Simulation summary

At the r²SCAN with HSE06 band edges level, Ag vacancy in Ag2InGaO4 (P-3m1) shows a unpaired electrons (charge 0) of 1 and a unpaired electrons (charge -1) of 0.00. According to r²SCAN with HSE06 band edges, Si on Al's site in AgZn2AlS4 (I-42m) has a unpaired electrons (charge +1) of 0.00, a unpaired electrons (charge 0) of 1 and a unpaired electrons (charge -1) of 0.00.